Compound & Symmetry & Case & Method & Remark & Result \\
\hline
trigonal B$_2$PSb(11$\bar{2}$0) surface & P3m1 & 8.7 Å film & DFT-PBE & - & mean NN distance 2.005 Å; film thickness measured between the outermost atomic centers 7.652 Å; shortest interatomic distance d$_{min}$ 1.857 Å \\
ε-TaN & P$\bar{6}$2m & neutral O at an interstitial site (O$_\text{i}$), 36-atom cell, N-rich & SevenNet-0 (machine-learned potential) & - & E$_f$ -2.14 eV \\
PtFe & - & slab model of the (110) surface, about 8 Å thick, with Co for the outermost Fe & WC & - & net magnetization 1.45 μB per atom \\
trigonal In$_3$NPAs(11$\bar{2}$0) surface & P3m1 & 6.0 Å film & DFT-PBEsol & - & IP 4.95 eV \\
trigonal CdHgSe$_2$ & P3m1 & - & DFT-PBEsol & - & unit-cell parameter a 4.329 Å; c-axis lattice parameter 7.068 Å \\
tetragonal LaCuSb$_2$(100) surface & P4/nmm & 4.4 Å film & DFT-PBE & doubtful & mean density of states in a window of roughly ±0.2 eV centred on E$_F$ 0.447 states/eV per atom \\
tetragonal Li$_2$HgI$_4$ & P$\bar{4}$2m & neutral Hg vacancy (V$_\text{Hg}$), 28-atom cell & DFT (LDA) & - & cell spin magnetic moment 2 μ_B; maximum spin magnetic moment on a single atom 0.461 μ_B \\
monoclinic Cd$_2$As$_3$P & C2 & - & HSE06@PBE & - & theoretical energy gap 1.04 eV \\